DFT results

| Compound | Space group | System | Method | Remark | Energy to exchange two nearby atoms [eV] |
|---|---|---|---|---|---|
| orthorhombic TiLa₂O₅ | - | La–Ti antisite pair, charge: 0 | r²SCAN | - | 3.15 |
| GaCuTeSe | Cc | Cu–Ga antisite pair, charge: 0 | r2SCAN+rVV10 | - | 0.88 |
| ψ-In₂Au₃ | - | Au–In antisite pair, charge: 0 | r²SCAN | - | 0.50 |
| Heusler GaVNi₂ | - | Ni–V antisite pair, charge: 0 | r²SCAN | - | 0.26 |
| Nb2Al | P42/mnm | Al and Nb on each other's sites, charge: 0 | r²SCAN | - | 1.46 |
| Sr₂BN₂Cl | Pnma | B–Sr antisite pair, charge: 0 | r²SCAN | ends as another defect, in which an exchanged atom lies far from the site that it was given | 5.29 |
| HfSr₆O₈ | Fm-3m | Hf–Sr antisite pair, charge: 0 | r²SCAN | - | 2.45 |
| Pb2O(CO3) | P212121 | C and O on each other's sites, charge: 0 | r²SCAN | ends as another defect, in which an exchanged atom lies far from the site that it was given | 2.10 |
| ScNdSi | I4/mmm | Nd–Sc antisite pair, charge: 0 | r²SCAN | - | 1.42 |
| stannite Cu2MnSnSe4 | I-42m | Cu and Mn on each other's sites, charge: 0 | r²SCAN | - | 0.16 |
| AuCa₂N | Cmcm | Au–Ca antisite pair, charge: 0 | r²SCAN | - | 2.79 |
| CoWP | Pnma | Co–W antisite pair, charge: 0 | r²SCAN | - | 1.79 |
| η-Al₂NiTi₃N | - | Al–Ni antisite pair, charge: 0 | r²SCAN | - | 1.43 |
| orthorhombic magnesium silicon nitride | - | Mg–Si antisite pair, charge: 0 | r²SCAN | - | 3.18 |
| Zn₂Ge₃O₈ | C2/m | Ge–Zn antisite pair, charge: 0 | r²SCAN | - | 1.58 |
| magnesium pyrovanadate (Mg₂V₂O₇) | P-1 | Mg–V antisite pair, charge: 0 | r²SCAN | - | 2.91 |
| MnBa₂Te₃ | Pnma | Ba–Mn antisite pair, charge: 0 | r2SCAN+rVV10 | ends as another defect, in which an exchanged atom lies far from the site that it was given | 2.52 |
| Al₃Ir | P6₃/mmc | Al–Ir antisite pair, charge: 0 | r²SCAN | - | 1.75 |
| Ta₂Se | P4/nmm | Se–Ta antisite pair, charge: 0 | r2SCAN+rVV10 | - | 3.42 |
| Al₄CdAs₄S | R3m | Al–Cd antisite pair, charge: 0 | r²SCAN | - | 0.41 |
| Mn₂CaGe₂ | I4/mmm | Ge–Mn antisite pair, charge: 0 | r²SCAN | - | 2.60 |
| AlB2 | P6/mmm | Al and B on each other's sites, charge: 0 | r²SCAN | ends as another defect, in which an exchanged atom lies far from the site that it was given | 6.06 |
| Ag₅Sr | P6/mmm | Ag–Sr antisite pair, charge: 0 | r²SCAN | - | 2.21 |
| ZnSmPmLi | P4mm | Pm–Sm antisite pair, charge: 0 | r²SCAN | - | 0.00 |